First-principles data

[r2SCAN meta-GGA] ZnInAl (Pm): n(Al 3p) per atom summed over filled states = 2.6, centroid of the occupied Al 3p PDOS (E_F = 0) = -3.90 eV
[r2SCAN meta-GGA] Zr2CoCu intermetallic (Amm2): n(Zr 4d) per atom summed over filled states = 3.2, centroid of the occupied Zr 4d PDOS (E_F = 0) = -2.06 eV, n(Co 3d) per atom summed over filled states = 7.8, centroid of the occupied Co 3d PDOS (E_F = 0) = -2.07 eV, n(Cu 3d) per atom summed over filled states = 9.6, centroid of the occupied Cu 3d PDOS (E_F = 0) = -3.86 eV
[r2SCAN meta-GGA] VRh5Al4 intermetallic (P4/mmm): n(V 3d) per atom summed over filled states = 3.7, centroid of the occupied V 3d PDOS (E_F = 0) = -2.08 eV, n(Rh 4d) per atom summed over filled states = 8.5, centroid of the occupied Rh 4d PDOS (E_F = 0) = -3.40 eV, n(Al 3p) per atom summed over filled states = 2.1, centroid of the occupied Al 3p PDOS (E_F = 0) = -4.67 eV
[r2SCAN meta-GGA] SrGaSiH (P3m1): n(Ga 4s) per atom summed over filled states = 1.1, barycentre of the filled part of the Ga 4s band referenced to the valence band edge E_v = -7.53 eV, n(Ga 4p) per atom summed over filled states = 2.3, barycentre of the filled part of the Ga 4p band referenced to the valence band edge E_v = -3.84 eV, n(Si 3p) per atom summed over filled states = 3.4, barycentre of the filled part of the Si 3p band referenced to the valence band edge E_v = -2.08 eV